Calculated properties

Compound; Space group; Case; Method; Remark; Result
GeSe glass; -; reaction Ge-Ge + HF → Ge-F + H-Ge of one molecule with one Ge-Ge bond, transition state, at a typical 2.53 Å Ge–Ge bond, attacked Ge bonded to 2 Se and 2 Ge, leaving Ge to 2 Se and 2 Ge at 95°, 108° and 139° to the bond; r2SCAN+rVV10; a learned potential made the glass; "imaginary wavenumber with the rest of the glass held still 1072 cm-1; distance from the attacked Ge to the leaving Ge 3.01 Å; distance from the attacked Ge to the molecule's F 2.12 Å; distance from the molecule's F to the transferred H 1.39 Å; distance from the leaving Ge to the transferred H 1.75 Å"
cluster of 4 Bi atoms on the bare InP(110) surface; -; unreacted on the surface; rev-vdW-DF2; the same calculation in r2SCAN+rVV10 missed its lab check; energy of the heaped or upright form less the flat-lying form 0.46 eV
zinc monoxide; -; nitrogen-sodium pair (N_{O}–Na_{Zn}), charge +4, C1 symmetry, local vibrational mode: the 3rd highest of 5 found about its light atoms; r2SCAN; further local modes may be missing; "share of the mode's kinetic energy (on an O 1.27 Å from the defect's N) 0.43; share of the mode's kinetic energy (on an O 1.25 Å from the defect's N) 0.41; share of the mode's kinetic energy (on the defect's N) 0.16"
amorphous mixed oxide of indium, gallium and zinc in the atomic proportions 2:1:2; -; "In atom (bonded to 5 O; to 6 O without the defect; 2.28 Å from the defect) at an O vacancy (charge +2; the missing O was bonded to 2 In and 1 Zn; nearest metals In at 2.3 Å, Zn at 2.6 Å, Zn at 2.8 Å, In at 2.9 Å and Zn at 3.2 Å)"; LAK on r2SCAN geometries; "such values missed their lab check, which had only other elements; a learned potential made the glass"; quadrupole coupling C_Q of ¹¹⁵In 241 MHz
C–O bond scission in CO* to give C* and O* on Mo(110) at a precoverage of 10.7 F/nm²; -; supercell area of 1.12 nm²; harmonic transition-state theory on r2SCAN+rVV10//rev-vdW-DF2; "the same calculation in rev-vdW-DF2 missed its lab check on clean surfaces' barriers; the layer has a lower arrangement that the search missed; any barrier to entering the layer is left out"; log10 of the reaction probability per collision from the gas (300 °C, if the layer doesn't block it) 0.0
(2×1)-reconstructed Si0.5Ge0.5(100) surface with each dimer atom capped by a single H; -; band of the symmetric Si-C stretch of CH3 bonded to Si (one mode per cell) at the reacting site after the step Si-H* + SiMe3(NMe2) → Si-SiMe3* + HNMe2, 1.2 nm² surface cell; r2SCAN+rVV10; "not checked against measurements; one random arrangement of the alloy; the product may have lower forms"; infrared intensity (per cell, field normal to the surface) 4.8 km/mol
(101)-oriented alpha-cristobalite SiO2 with a silanol number of 4.9 OH/nm2 (all single silanols); -; "reaction O-Ga(NMe2)2* + NH3 → O-Ga(NH2)(NMe2)* + HNMe2 (co-reactant's ligand exchange; following O-H* + Ga(NMe2)3 → O-Ga(NMe2)2* + HNMe2; the grafted Ga is bonded to one O and one OH of the surface), cell area 1.63 nm²"; HSE06-D3(BJ)//r2SCAN+rVV10 with a CCSD(T) cluster correction; "r2SCAN+rVV10 missed its lab check on barriers; a barrierless path may exist; a higher saddle may lie on the way; the saddle covers only a later part of the step; the saddle covers only part of the step"; reverse barrier (from the adsorbed products) 0.23 eV
gallium mononitride; -; boron-vacancy pair (B_{Ga}–V_{Ga}), charge 0, C1 symmetry, local vibrational mode: the 2nd highest of 6; RPBE at r2SCAN's lattice; "the ground state's spin is unsure; may lie within the host's longitudinal optical band"; harmonic wavenumber 755 cm-1
interstitial Si near the interface of Si4O5N2 on Si(001); -; 1.6 Å on the Si side of interface 1, coordinated by 5 Si at charge +2 and by 4 Si at charge -1; r2SCAN; "one site in one model; shallow levels aren't counted; the defect moves or rebonds away from this site"; "stable charge with the Fermi level at the VBM of Si 1 e; stable charge with the Fermi level at the CBM of Si 0.00 e"
hexagonal niobium disilicide; #180; lithium incorporated on the niobium sublattice; r2SCAN; not checked against measurements; solution energy (against bulk Li and bulk Nb) 2.68 eV
N2 adsorbed on Ru(10-15) precovered with 8.9 NH per nm²; -; 1.35 nm² cell; r2SCAN+rVV10//rev-vdW-DF2; the same calculation in rev-vdW-DF2 missed its lab check on clean surfaces; "adsorption energy (negative if bound) -0.27 eV; change in adsorption energy from the clean surface (positive if weaker) 0.92 eV"
cubic zinc-blende AlN with 16.7% of the cations substituted by Li and 16.7% by Ta; -; relaxed lattice parameters and positions (zero stress), one Al32Li8Ta8N48 SQS, no configurational averaging; PBEsol; not checked against measurements; lattice constant a 4.477 Å
monoclinic HfO2; P21/c; Al on Hf's site next to W on Hf's site, charge -1, spin 1, about C1 symmetry, nucleus: Al with 6 O at 1.85 to 2.12 Å, part of the defect, 3.35 Å from the atom with the most spin; HSE06; -; "net spin on the atom (in its Voronoi cell) 0.008 electrons; net s spin on the atom (in its PAW sphere) 0.004 electrons; net p spin on the atom (in its PAW sphere) 0.002 electrons"
gas-phase reaction [LaMe3]2 → 2 LaMe3; -; -; a collision-limit estimate on ωB97M(2)//PBE0-D3(BJ); not checked against measurements; "log10 of an upper bound on the high-pressure rate constant in s⁻¹ (200 °C) -6.3; log10 of an upper bound on the high-pressure rate constant in s⁻¹ (300 °C) -1.8; log10 of an upper bound on the high-pressure rate constant in s⁻¹ (400 °C) 1.3"
the gas-phase dissociation BCl2(StBu) → BCl2 + StBu; -; -; CCSD(T)//ωB97X-D3(BJ); not checked against measurements; bond dissociation energy at 0 K 4.41 eV
antiparallel bilayer of Bi2Te3 in AbCaB CbAcB stacking; -; stacking order: bottom → top, anions: uppercase; HSE06 on r2SCAN+rVV10 geometries; not checked against measurements; "valence band maximum relative to the vacuum above (at 0.04 of the way from Γ to K) -5.422 eV; share of the valence band maximum on layer 1 from the bottom 49 %; share of the valence band maximum on layer 2 from the bottom 51 %; conduction band minimum relative to the vacuum above (at Γ) -4.296 eV; share of the conduction band minimum on layer 1 from the bottom 42 %; share of the conduction band minimum on layer 2 from the bottom 57 %"
germanium; #227; ordered alloy with magnesium at a site fraction x = 1/16 on the germanium sublattice, Ge15Mg (F-43m), uncharged cell, stretched in the [111] direction with all other strains free to relax; r2SCAN; -; "shortest Ge-Ge distance (among the unstrained crystal's neighbours, at the highest stress) 2.44 Å; longest Ge-Ge distance (among the unstrained crystal's neighbours, at the highest stress) 2.98 Å; shortest Ge-Mg distance (among the unstrained crystal's neighbours, at the highest stress) 2.67 Å; longest Ge-Mg distance (among the unstrained crystal's neighbours, at the highest stress) 2.75 Å"
gas-phase protolysis Ru(acac)3 + HI → Ru(acac)2I + Hacac; -; Hacac: acetylacetone (enol), acac: acetylacetonate; ωB97M-V//ωB97X-D3(BJ); this method missed its lab check on activation energies; activation enthalpy at 298 K (from separated reactants, doublet path) 56.0 kJ/mol
α-aluminium oxide; #167; carbon-silicon pair (C_{O}–Si_{Al}), lowest formation energy configuration for each q; HSE06; not checked against measurements; "lowest principal value of the elastic dipole (positive if it expands the crystal) (charge -1, Fermi level at the valence band top) 1.3 eV; middle principal value of the elastic dipole (positive if it expands the crystal) (charge -1, Fermi level at the valence band top) 9.5 eV; highest principal value of the elastic dipole (positive if it expands the crystal) (charge -1, Fermi level at the valence band top) 13.3 eV"
vacuum-separated Hf0.5Zr0.5O2 (010) slab containing 6 cation planes and constructed from the nonpolar orthorhombic structure (space group Pbcn); -; 1 H2O adsorbed on each side of the slab per 26 Å² cell, Hf and Zr on alternating planes, indexed to a 4.9 × 5.7 × 5.2 Å bulk cell; PBEsol on r2SCAN+rVV10 geometries; "the same calculation in r2SCAN+rVV10 missed its lab check; it may have no barrier to the lower form; only metastable"; surface energy (mean of both faces, relative to the crystal and free H2O at 0 K) 0.49 J/m2
substrate-free 1L-SnO with one adsorbed Cl atom; -; -; HSE06; such values missed their lab check; "transition level above valence band (+1/-1) 1.64 eV; transition level below conduction band (+1/-1) 2.35 eV; transition level relative to the vacuum level (+1/-1) -4.46 eV"
the gas-phase dissociative electron attachment e⁻ + Zr(NCO)(NMe2)3 → Zr(NCO)(NMe2)2 + NMe2⁻; -; -; r2SCAN-D4//ωB97X-D3(BJ); not checked against measurements; thermochemical threshold energy at 0 K 3.22 eV
GaP; F-43m; recoiling Ga atom, bonded to 4 P, 144-atom cell at 0 K, kicked about 3° off [111], 3° from pointing at a bonded neighbour, on a line that passes 0.1 Å from the P atom 2.4 Å ahead, one trajectory after a recoil of 14.3 eV; RPBE on r2SCAN geometries; not checked against measurements; potential energy over the perfect crystal's (at the trajectory's highest frame) 11.14 eV
an antiparallel bilayer of CdI2-type ZnBr2 on PtSe2 sliding from AbC AcB to AbC BaC stacking; -; sites lettered from the bottom, anions in capitals, strained to a common lattice; LDA; not checked against measurements; peak interlayer shear stress (out of AbC BaC stacking) 295 MPa
clean GaAs(001)(2×4)-β2; -; reaction Si2H6(g) → SiH3* + SiH3* (dissociative adsorption) at the two atoms of one dimer (bare As and bare As), one of the top dimers, in-plane cell area 2.55 nm²; RPBE//r2SCAN+rVV10; r2SCAN+rVV10 missed its lab check on barriers; "activation barrier (from the adsorbed state) 1.80 eV; transition-state energy (relative to the separated reactants) 2.05 eV; reverse barrier 0.60 eV; overall barrier (largest rise from any state to a later one) 2.05 eV"
VSi2; P6222; interstitial He, another low site, He next to 2 V and 2 Si, 1.50 Å from the nearest ideal Si site; r2SCAN; rough, from a coarse k-mesh; relaxation volume 8.5 Å³
a-GaZnO (Ga:Zn = 1:1); -; "Zn atom (with a share of the trapped electrons; neighbours O at 1.91 and 1.97 Å; nearest metal Ga at 2.41 Å; 2.61 Å from the defect) at interstitial H (charge -1; as a hydroxyl; nearest metals Zn at 2.4 Å, Ga at 2.5 Å, Ga at 2.6 Å, Zn at 2.6 Å and Ga at 2.9 Å)"; r2SCAN; "a learned potential made the glass; metals trap two of the electrons"; gain of s electrons in the atom's sphere (relative to the same atom without the defect) 0.10
3C-carborundum; -; phosphorus-hydrogen pair (P_{Si}–H_{i}), 3C polytype, charge +1, spin 1/2, about C3v symmetry, nucleus: C with 1 P at 1.77 Å and 3 Si at 1.92 Å, 1.77 Å from the atom with the most spin, mean of 3 alike; DD-PBE0 on HSE06 geometries; this charge is never the stable one; "isotropic ¹³C hyperfine coupling a 11.1 MHz; axial ¹³C hyperfine coupling b (A∥ = a + 2b) 4.36 MHz; net spin on the atom (in its Voronoi cell) 0.041 electrons"
single Mo interstitial in densified amorphous SiO2; -; charge state 0, averaged over cells; r2SCAN; the glass is a bond-switching model; "Bader charge of Mo (at the start of migration) 1.04 e; net spin moment (at the start of migration) 4 μB; distance from Mo to its nearest atom (at the start of migration) 1.99 Å; strain energy of the glass (at the start of migration) 5.59 eV"
SiH3-SiH3 silicon cluster model with its Si-Si bond oxidized by Br2 in aqueous solution; -; oxidation by a one-step mechanism, 1 mol dm⁻³ etchant, 3 explicit water molecules added; ωB97M-V/SMD//B3LYP-D4; "this method missed its lab check; the change with temperature is unreliable"; "Gibbs energy barrier at 80 °C (largest rise from the reactants or any minimum reached first) 99.3 kJ/mol; log10 of the Eyring rate per bond in s⁻¹ (80 °C, 1 mol/L of etchant) -1.8"
beta-trisilicon tetranitride; -; oxygen-vacancy pair (O_{N}–V_{N}), on N bonded to 3 Si at 1.73 Å on average and N bonded to 3 Si at 1.74 Å on average, magnetization 0 μB per cell at charge 0 and 1 μB per cell at charge -1, not the lowest-energy form at charge -1; HSE06; such values missed their lab check; emission width at 0 K (hole capture at charge -1) 0.59 eV
rutile TiO2; P42/mnm; Re on Ti's site, net spin 1 μB at charge +2 and 2 μB at charge +1, in a metastable form at charge +1; r2SCAN; depends on the cell's size; "mass-weighted displacement ΔQ between the charge states (+2/+1) 1.43 amu^½ Å; largest displacement of an atom between the charge states (+2/+1) 0.07 Å"